DFT (PBEsol) predicts that disorder due to antisite defects in Al₂Ti (Cmmm, #65) (LRO parameter η = -0.01 (η = 1 perfectly ordered, η = 0 random), spins initialized parallel) (remark: relaxed without spin) has a smallest nearest-neighbour separation between titanium atoms of 2.66 Å, a shortest Ti–Al distance of 2.67 Å and a smallest nearest-neighbour separation between aluminum atoms of 2.68 Å.